DFT results

1. SrTcBr6 (#12): r²SCAN+rVV10 magnetic moment 0.00 μB/atom
2. CrNb3S6 (P6322), neutral S vacancy, S-rich: r2SCAN meta-GGA formation energy before geometry optimization 3.79 eV, change in total magnetic moment 0.1 Bohr magnetons
3. WMoSe4 (Cmm2), interstitial H: r²SCAN+rVV10 with HSE06 band edges (remark: further charges may be stable) number of unpaired electrons in the +1 charge state 0.00, number of unpaired electrons in the 0 charge state 1
4. K2Sn(NH2)6 (#148), Eu dopant on a K site (Eu_K): r²SCAN with HSE06 band edges (remark: further charges may be stable) PL band width W(300 K) for electron capture by the +2 state 0.49 eV
5. MgMnRh4Ga2 (#123), (100) slab, MnRh2Ga termination above MgRh2Ga: r2SCAN meta-GGA work function 4.62 eV
6. Tm3Fe4Ge4 (#71), (011) slab, Tm termination above Fe: r2SCAN meta-GGA work function 3.32 eV
7. Ca6PN (#12): r²SCAN+rVV10 calculated energy band gap of an isolated layer 0.00 eV
8. SrV4O8 (C2/m), (001) surface, ending in half a plane of Sr over 4 O: r2SCAN meta-GGA mean in-plane tensile surface stress 0.0 N/m
9. C28H22CuN8O6 (#2), (101) slab, H (out of CuH6O2) termination above H (out of H2O), CH (out of C2H3), CN (out of C2N), N, C2H (out of C3H2), a half layer of C, CH, a half layer of C, N, CH (out of C3H2), C2N, C (out of C2N), CH2 (out of C2H3), C, CO, HO (out of H2O), CuH5O2 (out of CuH6O2) and H2O: r²SCAN+rVV10 mean in-plane tensile surface stress 0.1 N/m
10. SrPO3F (#14), (001) slab, O termination above OF, from the bulk band edges: r2SCAN meta-GGA electron affinity (EA) 1.25 eV
11. BiI3 (#162), Sn dopant on a Bi site (Sn_Bi): r²SCAN+rVV10 with HSE06 band edges number of unpaired electrons in the +1 charge state 0.00, number of unpaired electrons in the 0 charge state 1, number of unpaired electrons in the -1 charge state 0.00
12. BaAg2SiSe4 (#121), (101) slab, a half layer of Ba termination above Se: r²SCAN+rVV10 mean in-plane tensile surface stress 0.5 N/m
13. Fe6Ge2Si (P-62m): r2SCAN meta-GGA net magnetization 1.40 T, spin polarisation at the Fermi level -52 %
14. MgHgO2 (#15), missing Hg atom (v_Hg): HSE06 hybrid DFT (remark: The perfect crystal gains by a distortion that a defect or a carrier set off in another calculation, so it is probably unstable at 0 K, and these numbers are for the undistorted form) (2-/1-) thermodynamic transition level above the valence band edge 1.53 eV, (2-/1-) thermodynamic transition level below the conduction band edge 1.77 eV
15. LaTa3O9 (C2/m), self-trapped electron: r2SCAN meta-GGA (remark: no self-trapped carrier was found) energy gain of the trapped state over the delocalized state 0.00 eV
16. EuNiSi2 (#63), (010) slab, a half layer of Eu termination above Si: r2SCAN meta-GGA work function 2.33 eV